Computed values

We ran r2SCAN meta-GGA on cubic GaZnIrMn (space group F-43m, #216) and found that its sizes of spin moments (with spin-orbit coupling, Mn) is 3.76 μB and its net spin moment (with spin-orbit coupling) is 3.75 μB per formula unit.

When TlPtUSe3 (space group Cmcm) is calculated with r2SCAN+rVV10, the sizes of spin moments (with spin-orbit coupling, U) is 1.64 μB.

When trigonal VHf3P4 (space group P3m1, #156) is calculated with r2SCAN meta-GGA, the sizes of spin moments (with spin-orbit coupling, V) is 1.59 μB.

When trigonal IrLaCaO6 (space group P-31c, #163) is calculated with r2SCAN meta-GGA, the sizes of spin moments (with spin-orbit coupling, Ir) is 0.70 μB and the net spin moment (with spin-orbit coupling) is 1.84 μB per formula unit.

We ran r2SCAN meta-GGA on monoclinic Rh3CoSb4 (space group Pm, #6) and found that its sizes of spin moments (with spin-orbit coupling, Co) is 0.96 μB.

When La6MnBi2 (space group P-62m) is calculated with r2SCAN+rVV10, the sizes of spin moments (with spin-orbit coupling, La) is 0.38 μB, the sizes of spin moments (with spin-orbit coupling, Mn) is 4.10 μB and the net spin moment (with spin-orbit coupling) is 1.36 μB per formula unit.

When orthorhombic Ir5VTi4 (space group Pmmm, #47) is calculated with r2SCAN meta-GGA, the sizes of spin moments (with spin-orbit coupling, V) is 0.69 μB and the net spin moment (with spin-orbit coupling) is 0.45 μB per formula unit.

We ran r2SCAN meta-GGA on tetragonal AuMn2Ti3 (space group P4/mmm, #123) and found that its sizes of spin moments (with spin-orbit coupling, Mn) is 2.79 μB.

When scheelite-type YbLiF4 is calculated with r2SCAN meta-GGA, the sizes of spin moments (with spin-orbit coupling, Yb) is 0.89 μB and the net spin moment (with spin-orbit coupling) is 0.92 μB per formula unit.

When rhombohedral Sn2Cr3V3 (space group R32, #155) is calculated with r2SCAN meta-GGA, the sizes of spin moments (with spin-orbit coupling, V) is 2.07 μB, the sizes of spin moments (with spin-orbit coupling, Cr) is 3.02 μB and the net spin moment (with spin-orbit coupling) is 0.42 μB per formula unit.

When tetragonal AlVHf2 (space group P4/mmm, #123) is calculated with r2SCAN meta-GGA, the sizes of spin moments (with spin-orbit coupling, V) is 1.81 μB and the net spin moment (with spin-orbit coupling) is 1.84 μB per formula unit.

When monoclinic PaCs2I4Br2 (space group C2/m, #12) is calculated with r2SCAN+rVV10, the sizes of spin moments (with spin-orbit coupling, Pa) is 0.90 μB.

When monoclinic Pu2InF8 (space group Cm, #8) is calculated with r2SCAN+U, the sizes of spin moments (with spin-orbit coupling, Pu) is 3.87 μB and the net spin moment (with spin-orbit coupling) is 8.68 μB per formula unit.

We ran r2SCAN meta-GGA on orthorhombic IrFeV6 (space group Amm2, #38) and found that its sizes of spin moments (with spin-orbit coupling, V) is 0.57 μB, its sizes of spin moments (with spin-orbit coupling, Fe) is 1.87 μB and its net spin moment (with spin-orbit coupling) is 0.80 μB per formula unit.

When C1b AuMnSb is calculated with r2SCAN meta-GGA, the sizes of spin moments (with spin-orbit coupling, Mn) is 3.88 μB, the sizes of spin moments (with spin-orbit coupling, Sb) is 0.16 μB and the net spin moment (with spin-orbit coupling) is 3.79 μB per formula unit.

When tetragonal Pt2FeMg (space group P4/mmm, #123) is calculated with r2SCAN meta-GGA, the sizes of spin moments (with spin-orbit coupling, Fe) is 3.39 μB.